DFT results

Calculations on an ordered monolayer of the sulfonic acid C4H10O3S (R-SO3H → RSO3* + ½ H2, R = butyl) on clean ruthenium (0001) surface (3.97 molecules/nm², 1 per cell) with rev-vdW-DF2 (remark: not checked against measurements) yield a reaction energy per molecule relative to the uncoated surface and gas-phase molecules (negative = favorable) of -2.03 eV, a reaction energy per unit area relative to the uncoated surface and gas-phase molecules (negative = favorable) of -8.1 eV/nm² and a work function of the unfunctionalized surface of 5.35 eV.

Calculations on an ordered monolayer of the carboxylic acid C9H18O2 (R-COOH → RCOO* + ½ H2, R = octyl) on clean copper (111) surface (4.55 molecules/nm², 1 per cell) with optB88-vdW on rev-vdW-DF2 geometries (remark: not checked against measurements) yield a reaction energy per molecule relative to the uncoated surface and gas-phase molecules (negative = favorable) of -1.60 eV.

With r²SCAN+rVV10 on rev-vdW-DF2 geometries, we obtain for an ordered monolayer of the phosphonic acid C8H19O3P (R-PO(OH)2 → RPO3H* + H*, R = octyl, H* on a surface anion) on adsorbate-free monoclinic HfO2(001) surface (3.79 molecules/nm², 1 per cell) (remark: not checked against measurements) a reaction energy per molecule relative to the uncoated surface and gas-phase molecules (negative = favorable) of -4.40 eV.

Calculations on an ordered monolayer of the carboxylic acid C7H6O2 (R-COOH → RCOO* + ½ H2, R = phenyl) on clean molybdenum (110) surface (4.09 molecules/nm², 2 per cell) with r²SCAN+rVV10 on rev-vdW-DF2 geometries (remark: not checked against measurements; a carboxylate has bent over, and binds through its carbon too) yield a reaction energy per molecule relative to the uncoated surface and gas-phase molecules (negative = favorable) of -2.75 eV.

Calculations on an ordered monolayer of the aminosilane C22H49NSi (O-H* + R-SiMe2(NMe2) → O-SiMe2R* + HNMe2, R = octadecyl) on α-Al2O3(0001) hydroxylated to 15.3 bridge-bonded OH per nm² (2.56 molecules/nm², 2 per cell) with BEEF-vdW on rev-vdW-DF2 geometries (remark: not checked against measurements) yield a reaction energy per molecule relative to the uncoated surface and gas-phase molecules (negative = favorable) of -1.17 eV.